indium gallium zinc oxide [R3m, rhombohedral], Zr_{Ga}, ordered model, charge +1, no free-carrier scattering, averaged over directions; HSE06 (partly with r2SCAN force constants) + T-matrix and Boltzmann transport (remark: the same calculation in r2SCAN missed its lab check on dopants that give free carriers; the defect's scattering is probably a little low; the real, disordered material conducts heat much less well); κph (T = 300 K, n_def = 1 × 10¹⁷ cm⁻³) 25.4 W/(m·K); phononic thermal conductivity at 300 K with 1 × 10¹⁸ defects per cubic centimeter 25.4 W/(m·K); kL (300 K, defect conc. 1e19 cm⁻³) 25.3 W/(m·K); lattice thermal conductivity at 300 K for a defect concentration of 1 × 10²⁰ cm⁻³ 24.1 W/(m·K); phononic thermal conductivity at 300 K with 1 × 10²¹ defects per cubic centimetre 18.7 W/(m·K)
4H-SiC [P63mc], interstitial N, 4H polytype, charge +2, spin 1/2, about Cs symmetry, nucleus: C with 4 Si at 1.83 to 1.90 Å, 2.71 Å from the atom with the most spin, mean of 2 alike; PBEsol on HSE06 geometries; isotropic ¹³C hyperfine coupling constant 8.62 MHz; dipolar part of the ¹³C hyperfine interaction, (A∥ − A_iso)/2 1.99 MHz; net spin within the atom's Voronoi cell 0.017 electrons
CpH adsorbed on Cu(111); detailed balance with unit sticking on rev-vdW-DF2 (remark: this method missed its lab check on binding energies); log10 k_des (s⁻¹) at 200 °C 10.7; log10 k_des (s⁻¹) at 300 °C 11.7; log10 k_des (s⁻¹) at 400 °C 12.4
amorphous HfO2 with 6.7 OH per nm², then modified (OH replaced by F: 0.8 per nm²), recoil ejection of HfF from the surface, kick along the outward normal to the group HfF as a whole, which has 6 Hf-O bonds to the surface and whose Hf lies 1.67 Å below the highest atom, 1.19 nm² cell at 0 K, one trajectory after a recoil of 15.4 eV; r2SCAN molecular dynamics (remark: may be off, as the trajectory didn't conserve energy well; the fragment may still share charge with the slab where its flight was stopped; a learned potential made the glass); ΔE_pot at 13.3 fs 1.51 eV; ΔE_pot at 28.3 fs 3.21 eV; ΔE_pot at 44.8 fs 4.37 eV; ΔE_pot at 64.3 fs 6.51 eV; ΔE_pot at 82.3 fs 7.58 eV; ΔE_pot at 107.8 fs 8.20 eV
amorphous In2O3, O atom (bonded to 4 In at 2.15 to 2.30 Å), defect-free, quenched sample 1; r2SCAN with semicore states (remark: such values missed their lab check; a learned potential made the glass); nuclear quadrupole coupling constant C_Q of ¹⁷O 2.73 MHz
Al-terminated θ-CuAl2(001) roughened by a half-monolayer strip of its own atoms between two straight steps, steps about 12.0 Å apart, 144 Å² surface cell; r2SCAN + Boltzmann transport (remark: this method missed its lab check on pure metals); 1 - p (0 for a specular surface) 0.689; ⟨Δρ·d⟩ per surface, average over current directions, thick film 13.70 μΩ cm nm; single-surface contribution to Δρ·d in a thick film with [010] current parallel to the steps 11.23 μΩ cm nm; thick-film resistivity increase times thickness per surface for current along [100], perpendicular to the steps 16.10 μΩ cm nm
iridium [Fm3̄m, cubic], freestanding 0.41 nm (110) film, 3 atomic layers, 300 K, current along [1-10]; RPBE on rescaled r2SCAN geometries (remark: not checked against measurements); ballistic-limit G/W (chemical potential shift Δμ = -0.2 eV) 8.31 G₀/nm; ballistic-limit G/W (chemical potential shift Δμ = -0.1 eV) 7.54 G₀/nm; ballistic-limit G/W (chemical potential shift Δμ = +0.1 eV) 12.0 G₀/nm; ballistic-limit G/W (chemical potential shift Δμ = +0.2 eV) 12.0 G₀/nm
Ru_3/ML-WSe₂ (ML = monolayer), unreacted with the surface; PBEsol (remark: the same calculation in r2SCAN+rVV10 missed its lab check; the flat form isn't level); energy of the heaped or upright form less the flat-lying form -0.60 eV
a-HfO₂-coated a-SiO₂, O atom (bonded to 3 Hf at 2.07 to 2.31 Å and 1 Ti at 2.67 Å; bonded to the added Ti; 1.6 Å into the amorphous HfO2 from the interface) at Ti on Hf's site (charge -4; spin moment 2 μB; at the interface) in a stack; r2SCAN ΔSCF on HSE06 geometries (remark: atoms' shifts narrowly missed their lab check; one small model of the interface; the mean of any spin-split line; includes a wider rearrangement of the stack; atoms move off their sites); EB − ⟨EB⟩ for O 1s (average taken inside the amorphous HfO₂ without the defect) -1.34 eV
interstitial H at the coincidence interface of Al-terminated θ-CuAl2(001) with Ti(0001), one solute atom per 1.08 nm², matched at 3:15 surface cells, rotated by 15°, Ti strained by 0.1% and -3.6%; r²SCAN (remark: not checked against measurements; an idealized interface, with no sites tried inside the Ti; the partner has distorted; the host has moments that may be an artifact; the interface was relaxed in a higher electronic state; the conductor would break within itself first); bulk-to-free-surface segregation energy of an interstitial solute, bulk CuAl₂ to CuAl₂ fracture surface (negative ⇒ segregation favoured) -0.78 eV
single Ta atom on Se-deficient freestanding monolayer GaSe, one Se atom removed from the top surface, at its deepest site; r2SCAN+rVV10 (remark: the atom pulls one of the sheet's from its place); z − z_mid, with z_mid the mid-plane of the sheet 0.13 Å; Bader partial charge of tantalum 0.81 e; m_Hirshfeld(Ta) 0.57 Bohr magnetons; N↑ − N↓ 1 Bohr magnetons; minimum Ta–Ga distance 2.51 Å; minimum Ta–Se distance 2.80 Å
α-cristobalite SiO2(101) with 4.9 single silanols per nm², reaction O-HfBr3* + H2O → O-HfBr2(OH)* + HBr (co-reactant's ligand exchange; following O-H* + HfBr4 → O-HfBr3* + HBr; the grafted Hf is bonded to one O and one OH of the surface), 1.63 nm² cell; transition-state theory on rev-vdW-DF2//r2SCAN+rVV10 (remark: r2SCAN+rVV10 missed its lab check on barriers; the products lie above the transition state); log₁₀ of the rate of crossing the barrier from the gas, per free site, in s⁻¹, at p = 1 Torr and T = 200 °C 3.3; log₁₀ of the rate of crossing the barrier from the gas, per free site, in s⁻¹, at p = 1 Torr and T = 300 °C 3.3; log₁₀ of the rate of crossing the barrier from the gas, per free site, in s⁻¹, at p = 1 Torr and T = 400 °C 3.3; log10 k_ads→TS (k in s⁻¹) at 100 °C 2.8; log10 k_ads→TS (k in s⁻¹) at 200 °C 5.2; log10 k_ads→TS (k in s⁻¹) at 300 °C 6.8